First-principles data

PBE gives Ca4Cu2PbBi [R-3m] (remark: doubtful) a density of states within about 0.2 eV of the Fermi energy of 0.284 states/eV per atom.
PBEsol predicts that Ti3Ta3Al2C4 [P3m1, trigonal] has a volume per atom of 13 Å^3/atom.
PBE predicts that Cs2TlBiBr6 [Fm-3m] (-2.4% biaxial strain in the (001) plane, other dimensions held) has a mean nearest-neighbour (NN) spacing of 3.138 Å, a minimum distance from Br to its nearest neighbors of 2.842 Å and a longest Br bond length in the first coordination shell of 3.169 Å.
PBE+D3(BJ) predicts that NbWS4 [P-6m2, hexagonal] (+1% biaxial strain in (0001), no Poisson relaxation) has a wavenumber of the lowest-lying optical phonon at the Brillouin zone centre (negative if imaginary) of 26.48 1/cm.
PBE gives HgPbSSe [P3m1, trigonal] a computed minimum vertical band gap of 0.464 eV.
PET-OMat-S (machine-learned potential) predicts that InBP2 [R3m] (-1.5% biaxial strain in the (10-10) plane) has a strain energy Es of 4.809 meV/atom and a ⟨σ∥⟩ (tension positive) of -2.822 GPa.
PBE+D3(BJ) gives SiO2 [C2, monoclinic] (-3% uniaxial strain parallel to [010]) a hole conductivity effective mass (directional harmonic mean) of 4.553 m_e.
PBEsol gives TiPdSi2 [P21/m] (at 3 GPa) a lattice parameter a of 4.847 Å, a b of 3.508 Å, a unit cell dimension c of 6.786 Å, a volumetric mass density of 6.067 g/cm3, a mean nearest-neighbour (NN) spacing of 2.407 Å and a minimum distance from Ti to its nearest neighbors of 2.538 Å.
PBEsol predicts that TiZr2O6 [I4/mmm, tetragonal] has a formation energy of -3.3 eV per atom.
PBE predicts that PtPdGe2 [Pmn21] has a volume per atom of 17 Å^3/atom.
PBE predicts that Nb2AsP [Cm, monoclinic] (-1.6% uniaxial strain parallel to [100]) has a lattice parameter a of 11.88 Å, a b of 3.429 Å, a unit cell dimension c of 10.24 Å, a volumetric mass density of 7.253 g/cm3, a mean nearest-neighbour (NN) spacing of 2.554 Å and a minimum distance from Nb to its nearest neighbors of 2.514 Å.
r2SCAN+rVV10 gives CrN [P-6m2] (on the lattice of WN) a total magnetic moment per atom of 0.5 μB per atom.
PET-OMat-S (machine-learned potential) gives LuAgSe2 [P2_12_12_1, orthorhombic] a volume per atom of 24 Å^3/atom.
r2SCAN predicts that rhombohedral NaNbO3 [R3c, rhombohedral] has a CBM effective mass of 1.02 m_e.
SevenNet-l3i5 (machine-learned potential) predicts that BiAsS4 [I4_1/a, tetragonal] has a volume per atom of 23 Å^3/atom.
LDA gives Al3As2Sb [P3m1, trigonal] a B0 of 67 GPa.
PBE+U gives Sr4MnO6 [R-3c, rhombohedral] a largest on-site spin moment of 3.170 μ_B.
PBEsol gives In2SbAs [I-42d, tetragonal] a volume per atom of 31 Å^3/atom.
AM05 predicts that Hg2PbP2 [P-4m2, tetragonal] has a volume per atom of 23 Å^3/atom.
r2SCAN gives NbRu2Co [P4/mmm, tetragonal] a B0 of 273 GPa.
r2SCAN gives Ti2CSn MAX phase [P6_3/mmc, hexagonal] ((0001) in-plane biaxial strain of +1.6%) (remark: without LO-TO splitting) a maximum zone-center phonon frequency (no LO-TO splitting) of 585 1/cm.
PBEsol predicts that ScBi2AlO6 [R3, rhombohedral] ((0001) in-plane biaxial strain of +1%) (remark: doubtful) has a hole conductivity effective mass (directional harmonic mean) of 2.025 m_e.
PET-OMat-S (machine-learned potential) gives GeZrO3 [Amm2, orthorhombic] (same cell size and shape as GeSnO3) a wavenumber of the lowest-lying optical phonon at the Brillouin zone centre (negative if imaginary) of -227.6 1/cm.
PBEsol predicts that SrNiO2 [Cmcm, orthorhombic] ((001)-layered antiferromagnetic order) has a total magnetic moment per atom of 0.0 μB per atom.
PET-OMAD-S (machine-learned potential) predicts that BaPbHf2O6 [P4/mmm] (-2.4% biaxial strain in the (001) plane) has a volume per atom of 14 Å^3/atom.
LDA gives InC [Fm-3m, cubic] a B0 of 153 GPa.
HSE06 gives Pb3Ti2SnO9 [P4mm] (-1.5% biaxial strain in the (001) plane) a computed minimum vertical band gap of 3.766 eV.
GW (G₀W₀@PBE) predicts that SnGe3SSe3 [Pm] (at 1 GPa) has a computed minimum vertical band gap of 1.138 eV.
HSE06@PBE predicts that Ga4Se3S [P3m1, trigonal] ([11-20]–[0001] shear strain: +1.8%) has a computed minimum vertical band gap of 1.636 eV.
HSE06@PBE predicts that In2GeSiO7 [Cm] has a computed minimum vertical band gap of 4.349 eV.
LDA+SOC predicts that WMoTe4 [P-6m2, hexagonal] has a computed minimum vertical band gap of 0.661 eV.
PBE gives Na5LiF6 [C2/m, monoclinic] (uniaxially strained by -1.5% along [100], zero transverse strain) a CBM effective mass of 0.59 m_e.